{"compound": "orthorhombic Au1 Mg4 P4 Pd9", "space_group": "Cmmm", "system": "intermediate defect pair", "method": "optB88-vdW", "remark": "doubtful: it includes the strain energy of another functional's geometry", "pairwise interaction energy ΔE_int (positive = repulsive) [eV]": 0.048}
{"compound": "Ga8RhSe7", "space_group": "P-3m1", "system": "far pair", "method": "HSE06+D3(BJ)", "remark": "doubtful: it includes the strain energy of another functional's geometry", "pairwise interaction energy ΔE_int (positive = repulsive) [eV]": -1.331}
{"compound": "triclinic ordered Zr1.75Ti0.25Co", "space_group": "P1", "system": "intermediate defect pair", "method": "r2SCAN+SOC", "remark": "doubtful: it includes the strain energy of another functional's geometry", "pairwise interaction energy ΔE_int (positive = repulsive) [eV]": -0.042}
{"compound": "Ga12Al6O2N13As3", "space_group": "Cm", "system": "close pair", "method": "PBEsol", "remark": "doubtful: the cells may differ in a second way, such as a distortion that only some of them made, so their differences needn't come from the stated change", "pairwise interaction energy ΔE_int (positive = repulsive) [eV]": -0.927}
{"compound": "YIn7P8", "space_group": "P4/mmm", "system": "far pair", "method": "PBEsol", "remark": "doubtful", "pairwise interaction energy ΔE_int (positive = repulsive) [eV]": 0.013}
{"compound": "Ta2W4PS9Se2", "space_group": "P1", "system": "close pair", "method": "rev-vdW-DF2", "remark": "doubtful: it includes the strain energy of another functional's geometry", "pairwise interaction energy ΔE_int (positive = repulsive) [eV]": -0.526}
{"compound": "monoclinic Cd1 Ga5 In2 S2 Se6", "space_group": "Cm", "system": "distant dopant pair", "method": "r2SCAN+D4", "remark": "doubtful: it includes the strain energy of another functional's geometry", "pairwise interaction energy ΔE_int (positive = repulsive) [eV]": 0.102}
{"compound": "Co8Ga7Ni", "space_group": "Cmmm", "system": "middle pair", "method": "r²SCAN", "remark": "doubtful: the cells may be in different spin or electronic states, so their differences needn't come from the stated change", "pairwise interaction energy ΔE_int (positive = repulsive) [eV]": 0.197}
{"compound": "triclinic N5 P1 Sr4 Ta2", "space_group": "P1", "system": "dopants on nearby sites", "method": "optB88-vdW", "remark": "doubtful: it includes the strain energy of another functional's geometry", "pairwise interaction energy ΔE_int (positive = repulsive) [eV]": -0.554}
{"compound": "monoclinic As5 In5 Sb1 Zn1", "space_group": "C2", "system": "dopants on nearby sites", "method": "MACE-MPA-0 (machine-learned potential)", "remark": "doubtful: a label or description may not fit the structure that was computed", "pairwise interaction energy ΔE_int (positive = repulsive) [eV]": 0.520}
{"compound": "monoclinic Al4 Pt7 Sn1", "space_group": "Cm", "system": "distant dopant pair", "method": "OFR2", "remark": "doubtful: it includes the strain energy of another functional's geometry", "pairwise interaction energy ΔE_int (positive = repulsive) [eV]": 0.990}
{"compound": "triclinic Mo2 Si16 W9", "space_group": "P1", "system": "dopants on nearby sites", "method": "PET-OMAD-S (machine-learned potential)", "pairwise interaction energy ΔE_int (positive = repulsive) [eV]": -0.886}